Compound  Symmetry  Case  Functional  Remark  Result
scandium hafnium nitride (Sc5Hf3N8)  R-3m, rhombohedral  -  r²SCAN  -  cell parameter a 6.371 angstrom; lattice parameter c 15.61 angstrom
MgYGe  I4/mmm  (001) surface, 22.7 Å film  AM05  -  specific surface energy 1.0 J m-2
Ga2Al4N3P3  Cm, monoclinic  neutral Ga vacancy defect (Vac_Ga) (3-fold site), simulation box of 24 atoms  DD-RSH-CAM  doubtful  computed widest band gap in the vicinity of the Fermi level 0.644 eV; total spin moment per cell 1 μB
intermetallic RhNi2Zn3  P4/mmm, tetragonal  Au atom occupying a Ni lattice site (Au_Ni), site fraction 1/8  PET-OMat-S (machine-learned potential)  -  energy of substitution 0.2 eV
calcium tin selenide (CaSn2Se3)  C2/m, monoclinic  -  HISS  -  computed Eg (direct) 1.156 eV; hole eff. mass (directional harmonic avg.) 0.150 mₑ
intermetallic SrY4In5  P4/mmm, tetragonal  -  r²SCAN  -  cell volume per atom 28 Å^3/atom
intermetallic Au5AgGa2  I4/mcm, tetragonal  neutral Au vacancy defect (Vac_Au) (6-fold site), 32-atom simulation cell, with respect to the elemental phases  r²SCAN+SOC  doubtful: it includes the strain energy of another functional's geometry  formation energy 0.1 eV
lead oxide (PbO2)  -  (010)-oriented film, ca. 15 Å thick  r²SCAN  -  electron affinity 7.2 eV